MnFePd3 (space group C2/m) | r2SCAN meta-GGA | calculated bandgap energy: 0.0 eV